Crystal, Space group, Case, Theory, Result
Cs5Nb2S4Br9, Immm, "neutral interstitial hydrogen atom (H_i), 40 atoms per supercell", r2SCAN, total magnetization of the cell 1 Bohr magnetons; largest atomic spin magnetic moment 0.405 Bohr magnetons
Sr2NiCu, R3m, "neutral Ni vacancy, 28-atom cell", BEEF-vdW, density of states within about 0.4 eV of the Fermi energy 0.695 states/eV per atom
CoSn2, I4/mcm, -, r2SCAN+SOC, density of states within about 0.4 eV of the Fermi energy 0.489 states/eV per atom
Mo3Co5, Cmmm, -, PET-OMat-S (machine-learned potential), ΔE_f 0.05 eV per atom